First-principles data

According to GGA-PBEsol, Mn_4 on bare wz-ZnO(10-10) (lowest form found, unreacted with the surface) (remark: the same calculation in r2SCAN+rVV10 missed its lab check; rests on an intact structure that is metastable against reacting with the surface) has an E_bind per atom, free-atom reference (positive = stable) of 2.82 eV and a ΔE of fission into supported clusters of size 2 and 2 of -0.22 eV.
At the RPBE level, a 4-atom Sb cluster on Ru(0001) covered by a full monolayer of H in fcc hollow sites (lowest form found, unreacted with the surface) (remark: the same calculation in r2SCAN+rVV10 missed its lab check) shows an E_bind per atom, free-atom reference (positive = stable) of 2.46 eV and a ΔE of fission into supported clusters of size 2 and 2 of -0.40 eV.
According to HSE06+D3(BJ)//r2SCAN+rVV10, a 6-atom iron cluster supported on β-Si3N4(10-10) bearing 4.5 NH2 and 4.5 NH per square nanometre (lowest form found, unreacted with the surface) (remark: the same calculation in r2SCAN+rVV10 missed its lab check; the program warned about an electronic state) has an E_bind per atom, free-atom reference (positive = stable) of 2.09 eV.
At the rev-vdW-DF2 level, the clean MgO(100) surface with an adsorbed Nb_6 cluster (lowest form found, unreacted with the surface) (remark: the same calculation in r2SCAN+rVV10 missed its lab check; the program warned about an electronic state) shows an E_bind per atom, free-atom reference (positive = stable) of 5.02 eV.
At the GGA-PBEsol level, Sn_4 on clean C54 TiSi2(001) (lowest form found, unreacted with the surface) (remark: the same calculation in r2SCAN+rVV10 missed its lab check; the program warned about an electronic state; a cluster changed between flat and heaped in this method; the thin slab distorts; the surface is metastable, as it has a lower form) shows an E_bind per atom, free-atom reference (positive = stable) of 4.13 eV.